Computed values

monoclinic ScLaSi2O7 (space group C2)
functional: MACE-MPA-0 (machine-learned potential)
formation energy per atom: -3.35 eV per atom

monoclinic W3Ru3P2 (tungsten ruthenium phosphide) (space group Pm)
functional: DFT-LDA
formation energy per atom: -0.10 eV per atom

hexagonal HfVN2 (hafnium vanadium nitride) (space group P-6m2)
functional: r2SCAN meta-GGA
formation energy per atom: -1.39 eV per atom

orthorhombic Al3Sb2P (space group Cmc21)
functional: SCAN
remark: doubtful: it includes the strain energy of another functional's geometry
formation energy per atom: -0.36 eV per atom

orthorhombic Fe-Pt-Co compound FePt3Co2 (space group Pmmm)
functional: MACE-MPA-0 (machine-learned potential)
formation energy per atom: -0.14 eV per atom

tetragonal ErNi4B4 (erbium nickel boride) (space group P42/n)
functional: DFT (PBE)
formation energy per atom: -0.41 eV per atom

Sr3ZrTi2O9 (space group P4/mmm)
functional: SevenNet-l3i5 (machine-learned potential)
formation energy per atom: -3.14 eV per atom

orthorhombic ZrNbO4 (zirconium niobium oxide) (space group P21212)
functional: DFT (PBEsol)
remark: doubtful: it includes the strain energy of another functional's geometry
formation energy per atom: -2.99 eV per atom

monoclinic Co-Ni-Al compound CoNi2Al3 (space group P21/m)
functional: DFT-LDA
remark: doubtful: it includes the strain energy of another functional's geometry
formation energy per atom: -0.66 eV per atom

cubic SrCaHfZrO6 (space group F-43m)
functional: MS2
remark: doubtful: it includes the strain energy of another functional's geometry
formation energy per atom: -3.30 eV per atom

orthorhombic Ag2In2SeTe3 (space group Amm2)
functional: r2SCAN+rVV10
remark: doubtful: it includes the strain energy of another functional's geometry
formation energy per atom: -0.29 eV per atom

trigonal Ge2Ga2Te5 (space group P-3m1)
functional: r2SCAN meta-GGA
remark: doubtful: it includes the strain energy of another functional's geometry
formation energy per atom: -0.10 eV per atom

triclinic SnGe2S2O4 (space group P1)
functional: r2SCAN meta-GGA
formation energy per atom: -1.23 eV per atom

Ba2ScSbO6 (space group Fm-3m)
functional: r2SCAN meta-GGA
formation energy per atom: -2.96 eV per atom

cubic Nb-Al compound NbAl12 (space group Im-3)
functional: SevenNet-0 (machine-learned potential)
formation energy per atom: -0.14 eV per atom

rock-salt silver chloride
functional: PBE+SOC
formation energy per atom: -0.51 eV per atom
lab value: formation enthalpy = -127 kJ/mol (298.15 K)

tetragonal BaPbZr2O6 (barium lead zirconium oxide) (space group P4/mmm)
functional: DFT (PBEsol)
formation energy per atom: -2.96 eV per atom

tetragonal WMoO5 (tungsten molybdenum oxide) (space group I4mm)
functional: revTPSS
remark: doubtful: it includes the strain energy of another functional's geometry
formation energy per atom: -1.69 eV per atom

rhombohedral Li2TaVO6 (lithium tantalum vanadium oxide) (space group R3)
functional: DFT (PBE)
formation energy per atom: -2.50 eV per atom

monoclinic BiSb3SeTe5 (space group Cm)
functional: SevenNet-0+D3(BJ) (machine-learned potential)
formation energy per atom: -0.21 eV per atom

Ag2TaNbO6 (space group R3)
functional: r2SCAN meta-GGA
remark: doubtful: it includes the strain energy of another functional's geometry
formation energy per atom: -2.15 eV per atom

NbWTiS6 (niobium tungsten titanium sulfide), 2D slab
functional: r2SCAN meta-GGA
remark: doubtful: it includes the strain energy of another functional's geometry
formation energy per atom: -1.11 eV per atom

Ti6FeTeS (space group P-6)
functional: DFT (PBEsol)
formation energy per atom: -0.67 eV per atom

Mg2Zn2Se3Te (space group P3m1)
functional: DFT-LDA
remark: doubtful: it includes the strain energy of another functional's geometry
formation energy per atom: -0.75 eV per atom